DFT results

Compound; Space group; Functional; Result
CaAu10Bi; Pmmm; r²SCAN; "Im ε_inter at ħω = 0.5 eV 58; Im ε_inter at ħω = 0.75 eV 64; Im ε_inter at ħω = 1 eV 47; Im ε_inter at ħω = 1.25 eV 31; Im ε_inter at ħω = 1.5 eV 24; Im ε_inter at ħω = 2 eV 13"
O-Ti₂NbAl; -; r²SCAN; worst-axis resistivity scaling figure of merit ρ0 × λ 22.0 ×10⁻¹⁶ Ω m²
Rb₂CdPuSe₄; P2/m; r²SCAN+rVV10; "mh* normal to the bc plane 1.6 m0; hole effective mass along the b axis 2.5 m0; effective hole mass along the crystallographic c axis 5.2 m0"
MnNbO4; P2/c; r²SCAN+U; formation energy per atom -2.6 eV per atom